First-principles data

Formula; Symmetry; Case; Method; Result
AlBN2; R3m, rhombohedral; (11-20) face, 8.5 Å thick film; DFT-HSE06; calculated smallest direct gap 3.852 eV
KTl2Br3; Immm; -; DFT-HSE06; "calculated smallest direct gap 3.740 eV; hole mass (harmonic mean over directions) 0.678 m_e"
Ba2SnBi2; Cmc21; (100) surface, 7.0 Å film; DFT-HSE06; calculated smallest direct gap 0.332 eV
RbAuSeS2; C2/c; -; DFT-HSE06; calculated smallest direct gap 2.748 eV
CdZn2STe2; Imm2, orthorhombic; (1 0 0) face, 12.6 Å thick film; DFT-HSE06; calculated smallest direct gap 2.222 eV
Mo2STe3; Pmn2_1, orthorhombic; 2D form, 2L; DFT (LDA); calculated smallest direct gap 0.743 eV
In2SeS; Pmn2_1, orthorhombic; (1 0 0) face, 10.1 Å thick film; DFT-PBEsol; calculated smallest direct gap 1.030 eV
PbClBr; Pnma; (110) surface, 3.9 Å film; DFT-HSE06; calculated smallest direct gap 4.221 eV
vacancy-ordered double perovskite cesium hafnium bromide; Fm-3m, cubic; (1 1 1) face, 6.2 Å thick film; DFT-PBEsol; calculated smallest direct gap 3.410 eV
Sn2SSe; Pmc2_1, orthorhombic; 2D form, layer number N = 1; HSE06@PBE; calculated smallest direct gap 2.036 eV
Ca2PbSnO6; P2_1/c, monoclinic; (0 1 0) face, 5.8 Å thick film; DFT-HSE06; calculated smallest direct gap 2.816 eV
BeCd3S2Te2; R3m, rhombohedral; (11-20) face, 6.3 Å thick film; DFT-HSE06; calculated smallest direct gap 2.483 eV
La2SeF2Cl2; R-3m, rhombohedral; 2D form, 2L; HSE06+D3; "calculated smallest direct gap 3.758 eV; hole mass (harmonic mean over directions) 0.592 m_e"
CaCu2GeS4; I-42m; (100) surface, 14.5 Å film; DFT-PBEsol; calculated smallest direct gap 1.186 eV
MgGe2I6; C2/m, monoclinic; 2D form, 2L; r²SCAN+rVV10; calculated smallest direct gap 2.596 eV
Ba4GeBr4; C2/m, monoclinic; (0 1 0) face, 9.5 Å thick film; HISS+SOC; calculated smallest direct gap 0.813 eV
cesium metavanadate; Pbcm, orthorhombic; -; TASK; calculated smallest direct gap 3.799 eV
Fr4OCl2; I4/mmm; (100) surface, 5.8 Å film; HISS; calculated smallest direct gap 2.259 eV
thallium hexafluoroarsenate; R-3, rhombohedral; (11-20) face, 11.3 Å thick film; DFT-HSE06; calculated smallest direct gap 6.735 eV
AuAlS2; P4_2/m, tetragonal; (1 0 1) face, 16.7 Å thick film; PBEsol+D3(BJ); calculated smallest direct gap 2.547 eV
orthorhombic silicon diarsenide; -; -; PBEsol+D3; calculated smallest direct gap 1.053 eV
K2PtH4; P4_2/mnm, tetragonal; (1 0 0) face, 5.6 Å thick film; DFT-HSE06; calculated smallest direct gap 4.207 eV
MgHgTe2; Pmn2_1, orthorhombic; (1 0 0) face, 9.2 Å thick film; DFT-HSE06; calculated smallest direct gap 2.147 eV
CsPSSe2; Immm, orthorhombic; (1 1 0) face, 5.7 Å thick film; DFT-HSE06; calculated smallest direct gap 2.729 eV